## substitutional O_N in the a-SiO2-based stack between TaN(001) electrodes, O excess 4.0 nm⁻², within the electrode, d = 3.5 Å from interface 2, site with 6 Ta bonds, 8.0×10¹³ cm^-2
r2SCAN meta-GGA results
remark: one site in one model; the defect moves or rebonds away from this site
length of the O atom's shortest bond, to Ta: 1.95 Å
Bader charge of the O atom: -1.31 e

## interstitial O in a stack with an a-Al2O3 dielectric, TaN(001) top and bottom electrodes and 4.8 extra O per nm², embedded 3.3 Å in the electrode at interface 1, 8.0×10¹³ cm⁻²
r2SCAN meta-GGA results
remark: one site in one model
length of the O atom's shortest bond, to Ta: 2.02 Å
Bader charge of the O atom: -1.27 e